AsF₅ (121) [I4/m, tetragonal] | r²SCAN+rVV10 | IP 10.3 eV